First-principles data

formula & space group & case & method & result \\
\hline
Rh4Bi4Se3S & R3, no. 146 & - & DFT (r2SCAN) & lowest optical phonon frequency at Γ (imaginary shown as negative) 79.24 cm⁻¹ \\
Ti3Pt & Pm-3n & +2% biaxial strain in the (111) plane & MEAM (force field) & lowest optical phonon frequency at Γ (imaginary shown as negative) 98.34 cm⁻¹ \\
Ag2Al2SSe3 & C2, no. 5 & - & DFT (r2SCAN) & lowest optical phonon frequency at Γ (imaginary shown as negative) 26.16 cm⁻¹; mean high-frequency relative permittivity 5.898; long-wavelength refractive index n∞ averaged over polarisation directions 2.429 \\
HfRuCuSi2 & I-4m2, no. 119 & - & MACE-MPA-0 (machine-learned potential) & lowest optical phonon frequency at Γ (imaginary shown as negative) 90.41 cm⁻¹ \\